{"formula": "H atom transfer from adsorbed CH₃CH₂CH₂CH₃ to the Al-terminated RuAl(100) surface, leaving CH₃CH₂CH₂CH₂*", "xc": "harmonic transition-state theory on optB88-vdW//rev-vdW-DF2", "remark": "the same calculation in rev-vdW-DF2 missed its lab check on barriers", "log10 of the forward rate coefficient in s⁻¹ at 200 °C": -3.0, "log10 of the forward rate coefficient in s⁻¹ at 300 °C": -0.4, "log10 of the forward rate coefficient in s⁻¹ at 400 °C": 1.4, "log10 of the reverse reaction rate per site in s⁻¹ at unit coverages and 300 °C": -0.5, "common logarithm of the reaction probability per molecule striking the surface from the gas at 300 °C": -12.2}
{"formula": "RhO* dissociation to Rh* and O* on the Rh(111) surface", "xc": "harmonic transition-state theory on RPBE//rev-vdW-DF2", "log10 of the forward rate coefficient in s⁻¹ at 200 °C": 11.6, "log10 of the forward rate coefficient in s⁻¹ at 300 °C": 11.8, "log10 of the forward rate coefficient in s⁻¹ at 400 °C": 12.0, "log10 of the reverse reaction rate per site in s⁻¹ at unit coverages and 300 °C": 9.4}
{"formula": "CH₃C(ads) → CH₂C(ads) + H(ads) on the Ru(0001) surface", "xc": "harmonic transition-state theory on rev-vdW-DF2", "remark": "this method missed its lab check on barriers", "log10 of the forward rate coefficient in s⁻¹ at 200 °C": 8.3, "log10 of the forward rate coefficient in s⁻¹ at 300 °C": 8.9, "log10 of the forward rate coefficient in s⁻¹ at 400 °C": 9.4, "log10 of the reverse reaction rate per site in s⁻¹ at unit coverages and 300 °C": 8.0}
{"formula": "reaction of adsorbed cyclo[C(CHC)CHCHCHCH] with adsorbed O to adsorbed cyclo[C(CC)CHCHCHCH] and OH on Mo(110)", "xc": "harmonic transition-state theory on RPBE//rev-vdW-DF2", "base-10 logarithm of the per-site forward rate constant in s⁻¹ at 200 °C and unit coverages": -6.0, "base-10 logarithm of the per-site forward rate constant in s⁻¹ at 300 °C and unit coverages": -2.6, "base-10 logarithm of the per-site forward rate constant in s⁻¹ at 400 °C and unit coverages": -0.2, "log10 of the reverse reaction rate per site in s⁻¹ at unit coverages and 300 °C": 5.5}